Computed values

crystal; case; theory; remark; result
sulfur-vacancy–chlorine complex near the interface of amorphous-Al₂O₃-capped monolayer MoS₂; 1.5 Å into the monolayer MoS2 from interface 1; HISS; "one site in one model; a broken-symmetry spin state; not checked against measurements"; "energy required to remove the Cl atom to a free neutral atom at fixed defect charge -1 2.48 eV; energy required to remove the Cl atom to a free neutral atom at fixed defect charge -2 2.05 eV"
a Ge dangling bond (backed by three Ge) with added Cl near the interface of Al2O3 on Ge(001); 0.3 Å into the Ge from interface 1, the upper (001) face of Ge against Al2O3; HISS; "one site in one model; includes a wider rearrangement of the stack; the site was built around H, so may be tight; a lower structure may be missing; the passivant also bonds to other atoms; not checked against measurements"; "binding energy referenced to a single Cl atom in vacuum (p-type limit with E_F at the Ge VBM, positive for exothermic binding) 0.60 eV; BE relative to gas-phase atomic Cl (E_F = (E_C + E_V)/2 of Ge, positive = favorable binding) 1.07 eV; binding energy relative to an isolated Cl atom with the Fermi level at the Ge conduction band minimum (positive = bound) 1.53 eV"